First-principles data

## TiSe2O6 in P-3
r²SCAN+D4 results
calculated Eg (direct): 2.90 eV

## Sr4SbAsO in I4mm
HSE06 hybrid DFT results
calculated Eg (direct): 1.80 eV

## BiCsOBr2 in P4/mmm
rev-vdW-DF2 results
total magnetic moment per atom: 0.00 μB per atom

## Pt2Na3H9 in P-3m1
r2SCAN meta-GGA results
V/N: 10.0 A^3/atom

## Al3PtPd3Si in R3
r2SCAN meta-GGA results
E_f: -0.87 eV/atom

## Y2SiO7C in P-1
r2SCAN meta-GGA results
calculated Eg (direct): 5.63 eV

## ordered Cd0.8Zn0.2Te in I-4
HSE06 hybrid DFT results
calculated Eg (direct): 1.69 eV
measured: Cd0.8Zn0.2Te (alloy, F-43m): optical gap 1.57 eV (300 K, transmission cut-on energy, optical transmission)

## rutile HfO2 in P42/mnm, temperature: 300
PET-MAD results
κph at 300 K along the most thermally conductive direction, from the BTE using a machine learning potential (MLP): 31.24 W/(m·K)
κL along the lowest-κ direction at 300 K (MLIP, BTE): 21.91 W/(m·K)
κL anisotropy (max/min) at 300 K from the phonon BTE with an ML potential: 1.43
average lattice thermal conductivity without isotope scattering at 300 K from the Boltzmann transport equation with a machine-learned interatomic potential: 25.17 W/(m·K)
average phonon linewidth-to-frequency ratio at 300 K from the Boltzmann transport equation with a machine-learned interatomic potential: 1.4 %
phonon mean-free-path at a normalised accumulated thermal conductivity of 0.5 at 300 K (Peierls–Boltzmann equation, ML interatomic potential): 41.0 nm

## Hf2ZnB2 in P-6m2
r2SCAN meta-GGA results
total magnetic moment per atom: 0.00 μB per atom

## Au2BaO4 in Cmmm
r²SCAN, of the electrons alone, at long wavelengths results
refr. index: 2.100
Δn: 0.672

## Hg3CuMg5 in P63/mcm
r2SCAN meta-GGA results
width of the spectral range with hyperbolic behavior: 0.00 eV
CIELAB chroma: 0.00
color coordinate L*: 92
CIELAB a*: 0.00
CIELAB yellow-blue coordinate b*: 0.00
smallest eigenvalue of the plasma frequency tensor: 6.08 eV

## ordered Ba0.5Sr0.5Cd2 in Imm2
r2SCAN meta-GGA results
solar absorptance of a flat surface: 37 %
Q_LSP (−ε′/ε″) at 633 nm: 0.55
reflectance (633 nm): 63 %
visible light transmittance of a film 10 nm thick: 31 %
ΔR between polarizations at 633 nm: 4 points

## LiNbO3-type ScFeO3 in R3c
r²SCAN+U results
mass per unit volume: 4.54 g/cm³
energy relative to the most stable decomposition products: 31 meV per atom

## Pa7LiAs4S12 in P1
r2SCAN meta-GGA results
mass per unit volume: 6.49 g/cm³
energy relative to the most stable decomposition products: 98 meV per atom
atomization energy per atom: 5.44 eV/atom

## IrSc2H2 in I4/mmm
r2SCAN meta-GGA results
mass per unit volume: 7.89 g/cm³
energy relative to the most stable decomposition products: 23 meV per atom
atomization energy per atom: 4.85 eV/atom
DOS at the Fermi level: 0.22 per eV per atom

## RbBiF4 in P21
HSE06 with spin-orbit coupling results
proportion of conduction band edge spin polarization along one axis, HSE06 hybrid functional: 100 %
HSE06 spin-splitting energy ΔE at the CBM: 398 meV
energy gap Eg from the HSE06 hybrid functional with spin–orbit interaction: 4.70 eV
uniaxial share of the spin texture around the valence band maximum, calculated with HSE06: 58 %
HSE06 spin splitting at the valence band maximum: 3 meV
HSE06 Rashba coefficient αR at the CBM: 1.60 eV Å

## zircon-type VYO4
r2SCAN meta-GGA results
E_f: -3.29 eV/atom

## PdAsH in Imma
DFT (PBEsol) results
Allen–Dynes logarithmic average frequency: 20.8 meV
clean-limit London penetration depth: 40 nm
ξ0 (clean limit): 106 nm
relative spread of the superconducting gap Δk across the Fermi surface: 138 %
λ⟨ω²⟩: 1245 meV²

## LiCuBrCl in R3m
r²SCAN+D4 results
V/N: 21.4 A^3/atom

## Pt2ThSi2 in P4/nmm
r2SCAN meta-GGA results
B0: 181 GPa

## zinc-blende CdTe in F-43m
vdW-DF3-opt2 results
E_f: -0.37 eV/atom
measured: formation enthalpy -100 kJ/mol (zincblende)

## Pd2LuCa in Fm-3m
r2SCAN meta-GGA results
electrical resistivity at 300 K: 7.2 μΩ cm

## In2IBr in C2/m
r2SCAN meta-GGA results
E_f: -0.65 eV/atom

## ZnCuS4 in P21/c
r²SCAN, for the best-conducting or the mean polarisation results
lowest plasmon energy ħω_p (highest-conductivity or averaged polarization): 1.39 eV